DFT results

When LiAg3Br4 in Pm-3m is calculated with r²SCAN+rVV10, the electron effective mass is 0.23 mₑ.